Computed values

We ran r²SCAN + transition-state theory on hydrogen interstitial (H_i) in amorphous In-Sc oxide with In:Sc = 5:1 (mean over sites) (remark: a learned potential made the glass; not checked against measurements; only 4 of 12 sites gave a value; in r2SCAN it would probably ionise first at most sites) and found that its log10 hopping rate [s⁻¹], metal-bound H to OH, lowest-E_a hop, charge state -1, 100 °C is 0.2, its log10 hopping rate [s⁻¹], metal-bound H to OH, lowest-E_a hop, charge state -1, 250 °C is 4.0 and its log10 hopping rate [s⁻¹], metal-bound H to OH, lowest-E_a hop, charge state -1, 400 °C is 6.1.
When an interstitial H2 molecule in 4:2:3 amorphous In-Ga-Zn oxide (ratio In:Ga:Zn) (mean over sites beside voids) is calculated with DD-PBE0 + transition-state theory with r²SCAN prefactors (remark: a learned potential made the glass; not checked against measurements), the log10 of the per-second rate of H2 relocation over the lowest barrier, 0 charge state, 100 °C is -5.6, the log10 of the per-second rate of H2 relocation over the lowest barrier, 0 charge state, 250 °C is -0.4 and the log10 of the per-second rate of H2 relocation over the lowest barrier, 0 charge state, 400 °C is 2.5.